Calculated properties

compound, space group, system, theory, remark, "distance from the Ba atom to its nearest neighbour, As (charge +1) [Å]", displacement of the Ba atom from the lattice site (charge +1) [Å]
ordered AlSb0.125As0.875, No. 216, "Ba_{Al} center, an ordered alloy, on the 16e site with 4 As neighbours at a mean 2.48 Å", HSE06, this charge state isn't settled, 2.93, 1.01